PBEsol predicts that CGa3Ni9 (No. 123) ((001) plane strained biaxially by +1.5%) (remark: doubtful: the average over energy may be far from the value at the Fermi level itself, and can even change the other way) has an average DOS within approximately ±0.4 eV of the Fermi level of 0.702 states/eV per atom.

PW91 gives C5Nb3W3 (No. 8) (+1.6% [100] uniaxial strain) an average DOS within approximately ±0.4 eV of the Fermi level of 0.416 states/eV per atom.